Simulation summary

With HSE06 at r2SCAN's lattice, we obtain for a H–F defect pair (H_i–F_O) in anatase titania (defect charge +2, near-Cs geometry, strictly C1) (remark: the defect's name may not fit its relaxed structure) a bond length H-O (at the defect) of 0.973 Å, a distance H···O (to the nearest acceptor that the defect's H faces) of 2.127 Å and a mean distance from F to 2 Ti neighbours (for the defect's F) of 2.079 Å.

With a mean-field microkinetic model on optB88-vdW//rev-vdW-DF2 (worse than guessing on published processes), we obtain for the Ir(CH2CHCH2)3/purge/Al(N(CH3)2)3/purge/H2/purge sequence for thermal ALD of IrAl on Al/Ir-terminated IrAl(110) (doses: 10 Pa for 2 s then 100 Pa for 10 s then 100 Pa for 10 s, with 5 s purges) (remark: this model missed its lab check; the model has no sink for the precursor's carbon, so any that stays limits growth; self-limited growth, off the film's composition) a net Al growth per cycle (400 °C) of 3.9 atoms/nm² and a net Ir growth per cycle (400 °C) of 0.94 atoms/nm².

Calculations on sphalerite-type GaN with Zn and Ti occupying 12.5% and 12.5% of the cation sublattice, respectively (0 GPa, Ga36Zn6Ti6N48 quasirandom supercell, single configuration) with DFT-PBEsol (remark: not checked against measurements) yield an energy relative to the wurtzite phase of -11.5 meV per formula unit.

Calculations on the gas-phase dissociative ionization e⁻ + SnH3(NHMe) → SnH3 + NHMe⁺ (rearranged) + 2 e⁻ with r2SCAN-D4//ωB97X-D3(BJ) (remark: not checked against measurements) yield a thermochemical threshold energy at 0 K of 8.73 eV.